ScNiAg<sub>2</sub>F<sub>7</sub> (Imm2) by r2SCAN+U and HSE06 -> total (electronic + ionic) dielectric constant 10.9
RuSbAs (Pmn2<sub>1</sub>) by r²SCAN -> total (electronic + ionic) dielectric constant 34.2
Zn4Si2O7(OH)2·H2O (Imm2) by r²SCAN -> total (electronic + ionic) dielectric constant 5.8
FeMg<sub>2</sub>O<sub>4</sub> (Cmmm) by r2SCAN+U and HSE06 -> total (electronic + ionic) dielectric constant 8.9
InGeO<sub>3</sub> (P-31m) by r²SCAN -> total (electronic + ionic) dielectric constant 8.8
Zn<sub>2</sub>MgO<sub>3</sub> (Imm2) by r²SCAN -> total (electronic + ionic) dielectric constant 7.6
HfNbO₄ (I4₁md, tetragonal) by PBEsol+U -> total (electronic + ionic) dielectric constant 32.7
monoclinic copper germanium sulfide by r²SCAN -> total (electronic + ionic) dielectric constant 13.9
iron orthoniobate (FeNbO<sub>4</sub>) (C2/m) by r2SCAN+U and HSE06 -> total (electronic + ionic) dielectric constant 19.1
PdCuF<sub>4</sub> (P2<sub>1</sub>/c) by r2SCAN and HSE06 -> total (electronic + ionic) dielectric constant 4.5
barium cadmium tantalate (Ba<sub>3</sub>CdTa<sub>2</sub>O<sub>9</sub>) (P-3m1) by r²SCAN -> total (electronic + ionic) dielectric constant 45.5
Ca<sub>3</sub>B<sub>2</sub>S<sub>6</sub> (C2/c) by r²SCAN -> total (electronic + ionic) dielectric constant 11.3
Rb3PtH5 (P4/mbm) by r²SCAN -> total (electronic + ionic) dielectric constant 8.8
InCrF6 (R-3) by r2SCAN+U and HSE06 -> total (electronic + ionic) dielectric constant 5.4
La2NiTiO6 (P21/c) by r2SCAN+U and HSE06 -> total (electronic + ionic) dielectric constant 29.0
CN (Pnnm) by r²SCAN -> total (electronic + ionic) dielectric constant 6.5
NaAs (P2<sub>1</sub>2<sub>1</sub>2<sub>1</sub>) by r²SCAN -> total (electronic + ionic) dielectric constant 13.9
Zn<sub>2</sub>MgAs<sub>2</sub> (P-3m1) by r²SCAN -> total (electronic + ionic) dielectric constant 28.7
CaSr<sub>2</sub>Te<sub>3</sub> (Immm) by r2SCAN and r2SCAN+rVV10 -> total (electronic + ionic) dielectric constant 10.8
BiOS (I4/mmm) by r2SCAN and r2SCAN+rVV10 -> total (electronic + ionic) dielectric constant 55.8
AgScV2O7 (C2) by r²SCAN -> total (electronic + ionic) dielectric constant 14.2
Rb<sub>2</sub>TeSe<sub>2</sub> (Cmc2<sub>1</sub>) by r2SCAN and r2SCAN+rVV10 -> total (electronic + ionic) dielectric constant 10.0
β-BiBO (P2<sub>1</sub>/c) by r²SCAN -> total (electronic + ionic) dielectric constant 15.4 [measured: BiB3O6 (α, C2): static permittivity 13.8 (single crystal, 298 K, eps33 component, constant stress, impedance method)]
IrCrYO<sub>6</sub> (P-31c) by r2SCAN+U and HSE06 -> total (electronic + ionic) dielectric constant 20.8
Sr2HfVO6 (C2/m) by r2SCAN+U and HSE06 -> total (electronic + ionic) dielectric constant 47.2
AuSiF<sub>6</sub> (P-1) by r2SCAN and HSE06 -> total (electronic + ionic) dielectric constant 5.5
BaSr3O4 (Cmmm) by r²SCAN -> total (electronic + ionic) dielectric constant 23.8
CaB<sub>2</sub>S<sub>4</sub> (Cccm) by r²SCAN -> total (electronic + ionic) dielectric constant 8.7
BaSiP<sub>2</sub> (I-42d) by r2SCAN and r2SCAN+rVV10 -> total (electronic + ionic) dielectric constant 14.8
barium tin hydroxide (BaSn(OH)<sub>6</sub>) (P2<sub>1</sub>/c) by r²SCAN -> total (electronic + ionic) dielectric constant 9.1
SrTeSe<sub>2</sub> (Pm) by r2SCAN and r2SCAN+rVV10 -> total (electronic + ionic) dielectric constant 28.2
SrCaC₂O₆ (Pmc2₁) by r²SCAN -> total (electronic + ionic) dielectric constant 7.9